| Crystal | Symmetry | Functional | Formation energy [eV/atom] |
|---|---|---|---|
| Nb$_{9}$MoO$_{25}$ | C2 | r2SCAN+U | -2.88 |
| BaAgAu$_{10}$ | Pmmm | DFT (r2SCAN) | -0.23 |
| Fr$_{2}$Ag$_{2}$TiS$_{4}$ | P4$_{2}$/mcm | r2SCAN+rVV10 | -1.17 |
| LaCu$_{6}$Zn$_{6}$ | Immm | DFT (r2SCAN) | -0.16 |
| TlTcCl$_{4}$ | P-1 | r2SCAN+rVV10 | -1.08 |
| LiMnInCl$_{6}$ | P4$_{2}$nm | r2SCAN+U | -1.60 |
| Hf$_{2}$Pd$_{2}$Au | Cmcm | DFT (r2SCAN) | -0.72 |
| K$_{2}$Pd$_{2}$NpS$_{4}$ | C2/m | DFT (r2SCAN) | -1.24 |
| KTl$_{2}$RhBr$_{6}$ | P2$_{1}$/c | r2SCAN+rVV10 | -0.97 |
| TlTbIn$_{2}$Cl$_{6}$ | R3 | r2SCAN+rVV10 | -1.70 |
| BaRuN$_{3}$ | Cmcm | DFT (r2SCAN) | -0.35 |
| Ti$_{2}$NbGe | P4/mmm | DFT (r2SCAN) | -0.44 |
| AcIrZn | P6$_{3}$/mmc | DFT (r2SCAN) | -0.61 |
| MgHf$_{2}$Ga$_{2}$ | P4/mbm | DFT (r2SCAN) | -0.45 |
| MgNiZn | Imma | DFT (r2SCAN) | -0.26 |
| CaLaY$_{2}$Sb$_{4}$ | P2/m | r2SCAN+rVV10 | -1.30 |
| NbVGaC | P-3m1 | DFT (r2SCAN) | -0.56 |
| Ta5MnRu6 | Immm | DFT (r2SCAN) | -0.41 |
| SrLa$_{2}$Mn$_{2}$O$_{7}$ | I4mm | r2SCAN+U | -3.01 |
| AcRhSiN | P4/nmm | DFT (r2SCAN) | -1.34 |
| Ag2Co2NpS6 | C2/m | DFT (r2SCAN) | -0.72 |
| C$_{16}$H$_{12}$Cl$_{2}$O$_{3}$ | Cc | r2SCAN+rVV10 | -0.20 |
| VRh$_{4}$Zn$_{3}$ | Pmmm | DFT (r2SCAN) | -0.50 |
| Y$_{2}$RhAuC | P4/mmm | DFT (r2SCAN) | -0.74 |
| TiIr$_{3}$Ga$_{2}$ | P4/mmm | DFT (r2SCAN) | -0.66 |
| NiRh$_{4}$Al$_{3}$ | P4/mmm | DFT (r2SCAN) | -0.89 |
| Rb$_{2}$LiNiCl$_{6}$ | P-3m1 | r2SCAN+U+rVV10 | -1.62 |
| CH$_{5}$NTeZn | Pbca | r2SCAN+rVV10 | -0.32 |
| SrNi$_{2}$V$_{2}$O$_{8}$·2H$_{2}$O | C2/m | r2SCAN+U | -1.92 |
| Sc$_{4}$SnBiN$_{2}$ | P-6m2 | DFT (r2SCAN) | -1.34 |
| Sr$_{6}$Au$_{2}$Ga | Fmmm | r2SCAN+rVV10 | -0.45 |
| Zr3Mn4Si4 | Immm | DFT (r2SCAN) | -0.67 |